DSH gives a neutral vacant zinc site in MgCd$_2$ZnSe$_4$ (P$\bar{4}$2m) (32 atoms per supercell) (remark: doubtful) a total magnetization of the cell of 0.250 Bohr magnetons and a highest spin moment of any atom of 0.039 Bohr magnetons.
r2SCAN+rVV10 predicts that neutral antisite calcium on the cobalt sublattice in Ca$_2$CoTeO$_6$ (P2$_1$/c) (40 atoms per supercell) has a total magnetization of the cell of 9 Bohr magnetons and a highest spin moment of any atom of 2.633 Bohr magnetons.
r2SCAN+D3(BJ) predicts that As substituting for Mo in ZrMo2O8 (P-3m1) (16.7% As) has a total magnetization of the cell of 1 Bohr magnetons and a highest spin moment of any atom of 0.530 Bohr magnetons.
rVV10 gives a neutral native chlorine interstitial in LiZnCl$_3$ (C2/m) (30 atoms per supercell) a total magnetization of the cell of 1 Bohr magnetons and a highest spin moment of any atom of 0.462 Bohr magnetons.
TM gives a neutral vacant phosphorus site (next to 2 Os and 2 P) in alpha-osmium tetraphosphide (30 atoms per supercell) a total magnetization of the cell of 0.917 Bohr magnetons and a highest spin moment of any atom of 0.129 Bohr magnetons.
r2SCAN-L predicts that a magnesium-for-gallium substitution (site 1 of 2) in In$_3$GaO$_6$ (R$\bar{3}$) (1 in every 4 substituted) has a total magnetization of the cell of 1 Bohr magnetons and a highest spin moment of any atom of 0.052 Bohr magnetons.
SCAN predicts that neutral antisite indium on the arsenic sublattice (site 1 of 5) in In$_4$Al$_2$As$_5$Sb (P3m1) (36 atoms per supercell) (remark: doubtful: the moment doesn't fit the electron count, so bands are partly filled on this k-mesh) has a total magnetization of the cell of 1.111 Bohr magnetons and a highest spin moment of any atom of 0.141 Bohr magnetons.
r²SCAN predicts that a silicon-for-gallium substitution in Ti$_6$Ga$_2$C (Fm$\bar{3}$m) (1 in every 8 substituted) (remark: doubtful) has a total magnetization of the cell of 8.252 Bohr magnetons.
TASK predicts that a neutral native sodium interstitial in Na$_2$Te$_3$Mo$_3$O$_{16}$ (C2) (24 atoms per supercell) has a total magnetization of the cell of 1.002 Bohr magnetons and a highest spin moment of any atom of 0.733 Bohr magnetons.
LDA predicts that an iron-for-mercury substitution in wurtzite-stannite Cu$_2$HgSiSe$_4$ (1 in every 4 substituted) has a total magnetization of the cell of 4.074 Bohr magnetons and a highest spin moment of any atom of 3.381 Bohr magnetons.
GGA-PBEsol gives a neutral vacant gallium site in lithium tetraiodogallate (I$\bar{4}$) (48 atoms per supercell) a total magnetization of the cell of 1 Bohr magnetons and a highest spin moment of any atom of 0.315 Bohr magnetons.
GGA-PBEsol predicts that neutral antisite chlorine on the nitrogen sublattice in Li$_6$NCl$_3$ (P$\bar{3}$m1) (40 atoms per supercell) (remark: doubtful: the moment doesn't fit the electron count, so bands are partly filled on this k-mesh) has a total magnetization of the cell of 1.222 Bohr magnetons and a highest spin moment of any atom of 0.015 Bohr magnetons.
RS-DDH predicts that a lutetium-for-hafnium substitution in Ba$_3$Hf$_2$O$_7$ (I4/mmm) (1 in every 4 substituted) (remark: doubtful) has a total magnetization of the cell of 1 Bohr magnetons.
PBEsol+SOC predicts that a ruthenium-for-magnesium substitution in chalcopyrite magnesium silicon diphosphide (1 in every 10 substituted) has a total magnetization of the cell of 1.992 Bohr magnetons, a highest spin moment of any atom of 0.900 Bohr magnetons and a highest atom-resolved orbital moment m$_L$ in absolute value of 0.021 Bohr magnetons.
GGA-PBEsol gives a neutral vacant sulfur site in MnIn$_2$S$_2$Se$_2$ (C2) (35 atoms per supercell) a total magnetization of the cell of 25 Bohr magnetons and a highest spin moment of any atom of 4.114 Bohr magnetons.
N12 gives a selenium-for-iron substitution in LiLa$_2$FeO$_6$ (R$\bar{3}$) (1 in every 4 substituted) (remark: not the ground state) a total magnetization of the cell of 7.999 Bohr magnetons and a highest spin moment of any atom of 2.002 Bohr magnetons.
r2SCAN+rVV10 gives Sb substituting for W in NiWO4 (P2/c) (25% Sb) (remark: not the ground state) a total magnetization of the cell of 7 Bohr magnetons and a highest spin moment of any atom of 1.647 Bohr magnetons.
r²SCAN gives Se substituting for Cl (3-fold site) in CsBeCl3 (C2/m) (1 in 18) a total magnetization of the cell of 1.001 Bohr magnetons and a highest spin moment of any atom of 0.530 Bohr magnetons.
r2SCAN0 predicts that neutral antisite arsenic on the gallium sublattice (site 2 of 5) in InGa$_5$As$_4$Sb$_2$ (P3m1) (36 atoms per supercell) (remark: doubtful) has a total magnetization of the cell of 0.500 Bohr magnetons and a highest spin moment of any atom of 0.054 Bohr magnetons.
GGA-PBEsol predicts that a molybdenum-for-arsenic substitution in Co$_2$AsO$_4$Cl (P2$_1$/m) (1 in every 4 substituted) has a total magnetization of the cell of 23 Bohr magnetons and a highest spin moment of any atom of 2.429 Bohr magnetons.
r²SCAN gives a lead-for-yttrium substitution in orthorhombic lanthanum yttriate (Pnma) (1 in every 8 substituted) a total magnetization of the cell of 1 Bohr magnetons and a highest spin moment of any atom of 0.207 Bohr magnetons.
GGA-PBEsol gives a neutral vacant arsenic site (site 4 of 4) in InGa$_4$NAs$_4$ (Cm) (30 atoms per supercell) (remark: doubtful: the moment doesn't fit the electron count, so bands are partly filled on this k-mesh) a total magnetization of the cell of 0.570 Bohr magnetons and a highest spin moment of any atom of 0.033 Bohr magnetons.
r²SCAN gives a niobium-for-silicon substitution in strontium metasilicate (Pm$\bar{3}$m) (doped with 7.14% niobium) a total magnetization of the cell of 1 Bohr magnetons and a highest spin moment of any atom of 0.553 Bohr magnetons.
GGA-PBEsol gives N substituting for S in chalcopyrite AgGaS2 (I-42d) (1 in 16) (remark: doubtful) a total magnetization of the cell of 0.220 Bohr magnetons and a highest spin moment of any atom of 0.042 Bohr magnetons.